Simulation summary

crystal, symmetry, system, method, remark, result
BaCuO₂, Cmcm, "(001) face, d_slab = 8.0 Å", PBEsol, -, E_vac − E_CBM 3.08 eV
fcc Al, -, "neutral Al vacancy (V_{Al}), 27-atom supercell", optB86b-vdW, "doubtful: the k-mesh, or the interpolation on it, may be too coarse", density of states within about 0.4 eV of the Fermi energy 0.374 states/eV per atom